Relaxed structures from a DFT study of interstitial Cu at the perfect screw dislocation in GaAs (F-43m)

They can include metastable forms and reference structures, such as a clean host or a free molecule. Learned potentials proposed many of the starting structures, and made any amorphous part.

The defect in the dipole's cell (As288CuGa288, charge -1), relaxed in r2SCAN:
577
Lattice="21.2493 -19.6576 2.0034 20.655 19.6576 -2.0062 0 0 16.0337" pbc="T T T"
Ga 30.105 10.231 -0.962
As 13.838 9.359 -0.764
Ga 13.838 6.902 -0.686
As 27.773 9.468 -0.746
As 25.466 6.178 -0.554
Ga 16.155 10.183 -0.601
Ga 23.127 10.258 -0.564
As 16.153 12.637 -0.568
Ga 25.431 13.562 -0.589
As 18.512 6.12 -0.506
Ga 20.823 6.962 -0.485
As 20.814 9.417 -0.529
As 23.119 12.715 -0.505
Ga 18.462 13.476 -0.474
Ga 18.54 3.669 -0.361
As 18.438 15.93 -0.329
Ga 20.737 16.784 -0.294
Ga 33.787 0.322 -0.02
Ga 40.719 0.399 0.03
As 20.658 19.233 -0.027
Ga 5.793 0.486 0.116
As 25.695 -3.655 0.385
Ga 14.119 -2.957 0.383
As 5.69 2.925 0.388
Ga 28.007 -2.8 0.466
Ga 29.986 0.54 0.525
Ga 35.977 3.612 0.455
Ga 8.004 3.7 0.621
As 11.851 -3.884 0.696
As 33.677 2.752 0.654
As 8.01 6.165 0.732
As 30.407 -6.931 0.829
Ga 11.809 -6.3 0.778
Ga 31.283 6.951 0.92
As 10.338 9.404 0.974
As 31.289 9.412 0.994
As 9.458 -6.97 1.127
Ga 10.331 6.944 1.059
Ga 32.719 -6.131 1.193
As 28.934 6.264 1.236
Ga 12.67 10.175 1.202
As 32.698 -3.658 1.286
As 12.727 2.784 1.328
Ga 28.955 3.84 1.323
Ga 26.613 10.289 1.297
As 15.02 6.087 1.361
As 17.328 9.375 1.419
As 24.296 9.455 1.426
As 26.615 12.749 1.368
Ga 14.987 13.447 1.429
Ga 7.044 -2.766 1.53
Ga 15.032 3.631 1.515
As 21.989 6.155 1.528
Ga 17.334 6.92 1.473
Ga 24.301 6.998 1.454
Ga 19.641 10.214 1.474
As 19.632 12.668 1.521
Ga 21.94 13.512 1.523
As 4.744 -3.637 1.586
Ga 35.027 -2.926 1.596
As 26.663 2.905 1.597
As 10.713 -0.569 1.661
As 19.706 2.849 1.681
Ga 22.009 3.699 1.668
As 21.908 15.965 1.677
Ga 12.945 0.369 1.917
Ga 26.593 0.431 1.909
As 17.489 -0.456 2.02
As 34.922 -0.485 1.986
As 24.322 -0.397 1.989
Ga 2.28 0.439 2.007
Ga 19.779 0.401 1.963
Ga 37.231 0.37 2.036
As 6.967 -0.331 2.095
As 20.006 -16.808 2.302
Ga 22.307 -15.954 2.313
As 22.191 -3.693 2.286
Ga 17.565 -2.907 2.273
Ga 24.493 -2.836 2.323
As 22.283 -13.499 2.449
As 19.919 -6.99 2.443
Ga 22.23 -6.145 2.444
As 15.265 -3.755 2.405
As 37.173 2.814 2.406
Ga 4.533 3.732 2.41
Ga 17.624 -12.745 2.5
Ga 24.594 -12.66 2.519
As 17.618 -10.286 2.549
As 24.593 -10.202 2.547
Ga 19.931 -9.446 2.495
Ga 15.276 -6.209 2.542
As 15.311 -13.581 2.605
As 26.911 -6.899 2.602
As 29.263 -3.611 2.605
Ga 10.611 -2.914 2.616
Ga 26.907 -9.354 2.677
As 9.177 3.014 2.721
Ga 12.964 -9.481 2.767
As 12.967 -7.03 2.779
Ga 29.243 -6.082 2.775
Ga 32.473 3.649 2.78
As 32.472 6.113 2.859
Ga 29.972 0.655 3.034
Ga 30.111 10.249 3.05
Ga 9.081 0.61 3.07
As 11.525 6.106 3.131
As 33.926 -7.034 3.186
Ga 8.289 -6.099 3.195
Ga 11.525 3.641 3.228
As 13.845 9.356 3.246
As 30.116 3.063 3.311
Ga 13.848 6.903 3.326
Ga 27.769 7.035 3.282
As 27.776 9.485 3.277
As 8.315 -3.627 3.366
Ga 31.566 -2.886 3.351
Ga 16.16 10.182 3.407
Ga 23.122 10.252 3.447
As 16.16 12.635 3.44
Ga 25.426 13.553 3.413
As 18.503 6.111 3.504
As 25.461 6.191 3.455
Ga 20.816 6.956 3.523
As 20.809 9.411 3.48
As 23.115 12.709 3.503
Ga 18.468 13.477 3.534
As 36.23 -3.76 3.571
Ga 3.55 -2.832 3.648
As 16.215 2.811 3.584
Ga 25.48 3.735 3.575
Ga 38.527 -2.91 3.699
As 23.173 2.89 3.691
Ga 18.528 3.655 3.651
As 18.447 15.93 3.68
Ga 20.743 16.787 3.717
As 27.862 -0.33 3.916
As 38.468 -0.46 3.969
As 3.398 -0.393 3.986
As 20.929 -0.428 3.99
Ga 16.258 0.372 3.966
Ga 23.196 0.44 3.959
Ga 40.755 0.399 4.014
As 20.674 19.236 3.987
As 13.932 -0.483 4.07
Ga 5.662 0.441 4.073
Ga 33.884 0.358 4.116
As 23.48 -16.77 4.293
Ga 18.825 -16.002 4.341
As 18.728 -3.731 4.292
Ga 21.026 -2.876 4.259
Ga 18.756 -6.184 4.441
As 25.686 -3.638 4.389
Ga 14.076 -2.927 4.391
As 31.633 -0.552 4.381
As 5.712 2.908 4.396
As 18.8 -13.544 4.483
As 25.761 -13.473 4.529
Ga 21.111 -12.699 4.463
As 21.103 -10.242 4.501
Ga 23.417 -9.4 4.534
As 16.449 -7.024 4.532
As 23.408 -6.943 4.473
Ga 27.992 -2.767 4.452
Ga 35.983 3.626 4.477
Ga 16.454 -9.479 4.571
Ga 25.724 -6.096 4.561
Ga 14.143 -12.763 4.656
Ga 28.075 -12.652 4.698
As 14.143 -10.31 4.723
As 28.077 -10.2 4.702
As 11.743 -3.663 4.683
As 33.679 2.783 4.673
Ga 7.998 3.834 4.68
As 30.415 -6.968 4.838
Ga 11.758 -6.148 4.78
As 7.988 6.254 4.755
Ga 30.406 -9.421 4.927
Ga 31.278 6.944 4.928
As 10.342 9.407 4.984
As 31.286 9.406 4.999
As 9.45 -6.944 5.144
Ga 10.335 6.953 5.065
Ga 32.768 -6.289 5.18
Ga 12.681 10.151 5.227
As 32.809 -3.871 5.257
As 28.939 6.217 5.253
Ga 26.6 10.299 5.309
As 12.72 2.735 5.369
Ga 28.929 3.768 5.366
As 15.013 6.072 5.379
As 17.326 9.371 5.43
As 24.291 9.45 5.438
As 26.598 12.749 5.383
Ga 14.998 13.436 5.441
Ga 7.062 -2.808 5.506
Ga 15.029 3.609 5.538
As 21.984 6.156 5.539
Ga 17.33 6.913 5.485
Ga 24.296 6.992 5.469
Ga 19.64 10.214 5.485
As 19.635 12.671 5.533
Ga 21.945 13.518 5.533
As 4.747 -3.652 5.588
Ga 35.083 -2.955 5.592
As 26.627 2.93 5.595
Ga 9.042 0.558 5.675
As 19.707 2.85 5.689
Ga 22.011 3.702 5.677
As 21.918 15.974 5.687
Ga 26.65 0.48 5.847
Ga 19.767 0.4 5.947
As 17.487 -0.462 5.972
As 35.12 -0.515 5.991
As 6.835 -0.386 6.027
As 24.366 -0.383 5.977
Ga 2.302 0.441 6.047
Ga 37.367 0.364 6.033
Ga 12.849 0.33 6.134
As 20.009 -16.811 6.308
Ga 22.309 -15.962 6.318
As 22.194 -3.688 6.299
Ga 17.556 -2.91 6.27
Ga 24.494 -2.826 6.333
As 15.258 -3.762 6.387
As 37.193 2.801 6.409
Ga 4.533 3.731 6.391
As 22.286 -13.506 6.456
Ga 17.626 -12.739 6.513
Ga 24.596 -12.664 6.528
Ga 19.932 -9.442 6.507
As 19.921 -6.986 6.456
Ga 15.274 -6.216 6.539
Ga 22.231 -6.142 6.455
As 15.313 -13.572 6.626
As 17.62 -10.281 6.563
As 24.587 -10.211 6.553
As 26.899 -6.932 6.602
As 29.23 -3.664 6.574
Ga 12.959 -9.483 6.744
Ga 26.906 -9.387 6.677
As 12.958 -7.028 6.727
As 9.171 2.872 6.655
Ga 29.224 -6.119 6.77
Ga 10.609 -3.014 6.83
Ga 32.43 3.626 6.807
As 32.455 6.097 6.87
As 31.608 -0.578 6.976
As 10.695 -0.589 7.087
As 11.508 6.104 7.138
Ga 30.105 10.237 7.059
As 33.946 -7.072 7.215
Ga 8.267 -6.105 7.217
Ga 31.575 -3.021 7.154
Ga 11.48 3.643 7.205
As 30.092 2.923 7.315
Ga 13.84 6.893 7.342
Ga 27.761 7.044 7.271
As 13.842 9.346 7.272
As 27.769 9.486 7.277
As 8.271 -3.648 7.408
Ga 16.158 10.176 7.421
Ga 25.43 13.562 7.433
As 18.512 6.122 7.516
As 25.462 6.183 7.466
Ga 20.823 6.963 7.536
As 20.812 9.419 7.493
Ga 23.126 10.261 7.457
As 16.158 12.629 7.457
As 23.116 12.718 7.517
Ga 18.465 13.474 7.547
As 36.245 -3.773 7.59
As 16.241 2.816 7.604
Ga 25.486 3.724 7.615
Ga 38.54 -2.917 7.711
Ga 3.564 -2.824 7.655
As 23.174 2.888 7.704
Ga 18.541 3.67 7.662
As 18.446 15.927 7.697
Ga 20.742 16.785 7.728
As 27.679 -0.437 7.9
As 38.52 -0.469 7.988
As 3.494 -0.38 8.01
As 20.913 -0.422 7.995
Ga 33.796 0.285 7.97
Ga 16.424 0.38 7.974
Ga 23.203 0.436 7.95
Ga 40.779 0.402 8.026
As 20.67 19.234 7.996
As 14.184 -0.504 8.059
Ga 5.794 0.486 8.133
Ga 29.816 0.63 8.242
As 23.479 -16.768 8.305
As 18.716 -3.724 8.3
Ga 21.018 -2.872 8.267
Ga 18.835 -15.999 8.351
As 25.674 -3.672 8.391
Ga 14.12 -2.955 8.402
As 5.69 2.925 8.405
As 18.805 -13.545 8.491
As 25.764 -13.473 8.541
Ga 21.114 -12.702 8.469
As 21.103 -10.248 8.509
Ga 23.415 -9.409 8.543
As 16.436 -7.019 8.543
As 23.4 -6.956 8.481
Ga 18.747 -6.18 8.45
Ga 27.987 -2.838 8.457
Ga 35.97 3.587 8.472
Ga 16.443 -9.477 8.581
Ga 25.713 -6.121 8.564
Ga 8.005 3.7 8.638
Ga 14.126 -12.756 8.67
Ga 28.071 -12.633 8.741
As 14.122 -10.29 8.731
As 28.075 -10.187 8.726
As 11.852 -3.881 8.715
As 33.659 2.72 8.657
As 8.01 6.166 8.75
As 30.412 -6.962 8.84
Ga 11.81 -6.297 8.797
Ga 30.408 -9.416 8.937
Ga 31.286 6.952 8.94
As 10.336 9.406 8.995
As 31.29 9.412 9.011
As 9.459 -6.965 9.145
Ga 10.33 6.947 9.078
Ga 32.755 -6.235 9.156
As 32.769 -3.805 9.205
As 28.935 6.271 9.246
Ga 12.667 10.184 9.233
As 12.726 2.786 9.349
Ga 28.962 3.848 9.337
Ga 26.613 10.287 9.325
As 15.018 6.092 9.392
As 17.326 9.377 9.444
As 24.296 9.454 9.447
As 26.615 12.748 9.391
Ga 14.983 13.45 9.446
Ga 15.03 3.635 9.539
As 21.991 6.154 9.549
Ga 17.333 6.922 9.495
Ga 24.304 6.997 9.477
Ga 19.638 10.217 9.497
As 19.627 12.671 9.547
Ga 21.936 13.515 9.545
As 4.741 -3.636 9.609
Ga 35.063 -2.929 9.578
Ga 7.041 -2.765 9.551
As 26.676 2.891 9.602
As 10.711 -0.567 9.68
As 19.711 2.849 9.703
Ga 22.015 3.697 9.693
As 21.902 15.967 9.704
As 35.073 -0.485 9.94
Ga 12.944 0.371 9.936
Ga 26.599 0.411 9.904
As 17.496 -0.455 10.045
As 24.322 -0.404 10.002
Ga 2.289 0.44 10.028
Ga 19.789 0.401 9.994
Ga 37.343 0.357 10.003
As 6.961 -0.33 10.117
As 20.016 -16.808 10.318
Ga 22.313 -15.952 10.33
As 22.192 -3.696 10.304
Ga 17.567 -2.906 10.294
Ga 24.496 -2.843 10.341
As 15.267 -3.754 10.423
As 37.184 2.798 10.416
Ga 4.536 3.735 10.428
As 22.285 -13.499 10.466
Ga 17.619 -12.753 10.518
Ga 24.595 -12.661 10.536
Ga 19.928 -9.449 10.512
As 19.918 -6.993 10.46
Ga 22.228 -6.148 10.461
As 15.305 -13.598 10.622
As 17.615 -10.292 10.566
As 24.59 -10.205 10.563
As 26.905 -6.912 10.611
Ga 15.277 -6.208 10.561
As 29.247 -3.643 10.582
Ga 10.611 -2.913 10.634
Ga 26.903 -9.362 10.691
As 31.959 -0.579 10.737
As 9.176 3.016 10.74
Ga 12.965 -9.48 10.786
As 12.968 -7.029 10.797
Ga 29.235 -6.1 10.776
Ga 29.889 0.669 10.767
Ga 32.485 3.627 10.789
As 32.474 6.097 10.872
Ga 31.585 -2.943 11.144
Ga 9.077 0.612 11.088
Ga 30.111 10.245 11.068
As 33.918 -7.025 11.217
Ga 8.289 -6.098 11.214
Ga 11.524 3.646 11.247
As 11.523 6.113 11.152
As 30.137 3.023 11.299
Ga 27.783 7.009 11.311
As 13.833 9.382 11.283
As 27.782 9.466 11.299
As 8.315 -3.627 11.385
Ga 13.842 6.922 11.353
Ga 16.154 10.193 11.43
Ga 25.426 13.553 11.433
As 18.505 6.111 11.523
As 25.47 6.179 11.472
Ga 20.817 6.955 11.542
As 20.809 9.411 11.499
Ga 23.122 10.252 11.466
As 16.145 12.646 11.467
As 23.114 12.708 11.522
As 36.22 -3.758 11.588
As 16.217 2.81 11.603
Ga 25.502 3.719 11.589
Ga 18.456 13.483 11.558
Ga 38.519 -2.909 11.719
Ga 3.545 -2.83 11.672
As 23.191 2.884 11.712
Ga 18.529 3.655 11.67
As 18.426 15.937 11.71
Ga 20.726 16.79 11.742
As 27.909 -0.339 11.909
As 38.483 -0.459 11.995
As 3.391 -0.391 12.015
As 20.958 -0.426 12.019
Ga 16.259 0.371 11.986
Ga 23.239 0.434 11.995
Ga 40.763 0.399 12.041
As 20.65 19.238 12.029
As 13.931 -0.483 12.088
Ga 33.868 0.319 12.062
Ga 5.656 0.443 12.097
As 23.484 -16.769 12.311
As 18.735 -3.73 12.311
Ga 21.035 -2.876 12.28
Ga 18.826 -15.998 12.356
As 25.708 -3.635 12.4
Ga 14.076 -2.928 12.409
As 5.712 2.912 12.415
As 18.803 -13.542 12.5
As 25.765 -13.469 12.547
Ga 21.113 -12.696 12.48
As 21.105 -10.24 12.518
As 16.45 -7.026 12.55
As 23.413 -6.94 12.489
Ga 18.759 -6.184 12.459
Ga 28.027 -2.771 12.457
Ga 35.973 3.607 12.488
Ga 16.454 -9.481 12.588
Ga 23.42 -9.397 12.551
Ga 25.73 -6.093 12.574
Ga 14.141 -12.77 12.672
Ga 28.078 -12.644 12.715
As 14.144 -10.316 12.739
As 28.08 -10.191 12.718
As 11.743 -3.664 12.7
As 33.669 2.752 12.688
Ga 7.999 3.84 12.698
Ga 11.758 -6.15 12.797
As 7.99 6.263 12.773
Ga 30.406 -9.4 12.943
As 30.409 -6.943 12.851
Cu 31.483 -0.138 12.935
Ga 31.282 6.929 12.944
As 10.338 9.428 13.002
As 31.286 9.394 13.014
Ga 10.335 6.969 13.082
As 9.45 -6.947 13.161
Ga 32.742 -6.187 13.179
As 32.738 -3.749 13.229
Ga 12.658 10.223 13.249
As 28.961 6.154 13.273
Ga 26.604 10.29 13.325
As 12.719 2.735 13.385
Ga 28.971 3.68 13.417
As 15.013 6.074 13.393
As 17.325 9.374 13.446
As 26.6 12.743 13.398
Ga 7.061 -2.807 13.524
Ga 17.329 6.916 13.501
Ga 24.301 6.985 13.483
As 24.294 9.444 13.452
Ga 19.639 10.215 13.501
As 19.632 12.672 13.549
Ga 14.974 13.461 13.464
Ga 21.943 13.518 13.549
As 4.747 -3.652 13.608
Ga 35.045 -2.935 13.592
As 26.647 2.919 13.62
Ga 15.027 3.609 13.553
As 21.988 6.152 13.553
Ga 9.041 0.56 13.693
As 19.712 2.847 13.704
Ga 22.018 3.698 13.691
As 21.915 15.974 13.703
Ga 26.756 0.48 13.898
As 17.494 -0.465 13.986
As 35.071 -0.502 14.001
As 6.834 -0.386 14.046
As 24.444 -0.381 14.013
Ga 19.775 0.397 13.964
Ga 37.329 0.361 14.038
Ga 12.845 0.329 14.15
Ga 2.284 0.441 14.077
As 20.01 -16.809 14.323
Ga 22.309 -15.958 14.334
As 22.212 -3.683 14.317
Ga 17.558 -2.912 14.286
As 15.259 -3.764 14.403
Ga 24.52 -2.826 14.351
As 37.187 2.802 14.425
Ga 4.531 3.734 14.409
As 22.289 -13.502 14.472
Ga 17.623 -12.743 14.529
Ga 24.599 -12.658 14.545
Ga 19.933 -9.441 14.524
As 19.926 -6.984 14.474
Ga 22.239 -6.138 14.472
As 15.311 -13.584 14.639
As 17.621 -10.283 14.58
As 24.593 -10.203 14.571
As 26.907 -6.915 14.619
Ga 15.274 -6.218 14.555
As 29.24 -3.621 14.604
Ga 26.911 -9.373 14.694
As 12.957 -7.032 14.743
As 9.171 2.874 14.671
Ga 12.958 -9.488 14.759
Ga 29.228 -6.08 14.786
Ga 10.609 -3.015 14.846
Ga 32.419 3.613 14.837
As 32.455 6.088 14.888
As 10.693 -0.589 15.102
As 33.897 -6.975 15.249
Ga 8.268 -6.108 15.233
Ga 31.567 -2.896 15.19
As 31.648 -0.482 15.187
Ga 11.48 3.645 15.22
As 11.508 6.108 15.15
Ga 27.774 7.019 15.279
As 8.272 -3.65 15.423
As 30.115 2.837 15.409
As 36.196 -3.748 15.613
As 16.241 2.812 15.614
Ga 25.488 3.72 15.633
Ga 38.499 -2.906 15.737
Ga 3.561 -2.822 15.671
As 23.177 2.885 15.718
As 38.434 -0.459 16.038
As 3.492 -0.38 16.029
As 20.926 -0.421 16.007
As 27.798 -0.381 16.011
Ga 16.421 0.377 15.983
Ga 23.225 0.433 15.96
As 14.182 -0.507 16.071
As 23.476 -16.765 16.323
As 18.72 -3.723 16.315
Ga 21.024 -2.87 16.28
Ga 18.829 -15.998 16.364
As 18.806 -13.543 16.506
Ga 21.114 -12.699 16.485
As 21.107 -10.244 16.526
As 23.41 -6.948 16.5
Ga 18.749 -6.179 16.466
As 25.766 -13.468 16.558
Ga 16.442 -9.478 16.597
Ga 23.42 -9.402 16.56
As 16.437 -7.019 16.559
Ga 25.725 -6.107 16.584
Ga 14.124 -12.761 16.682
As 14.122 -10.293 16.747
As 28.078 -10.175 16.745
Ga 28.073 -12.624 16.759
Ga 30.41 -9.395 16.958
